Computed values

crystal & case & method & remark & anharmonic frequency (Morse estimate) [cm⁻¹] \\
\hline
α-cristobalite SiO2(101) with 4.9 single silanols per nm² & band of the O-H stretch of weakly hydrogen-bonded OH bonded to Si (the higher in wavenumber of 2 such; one mode per cell) at the reacting site after the step O-MoOCl3* + NH3 → O-MoOCl2(NH2)* + HCl (earlier: MoOCl4 binds at O-H and loses Cl as HCl), 1.6 nm² cell & r2SCAN+rVV10 & such values missed their lab check in r2SCAN+rVV10; the product may have lower forms; rough for a hydrogen-bonded group & 3594 \\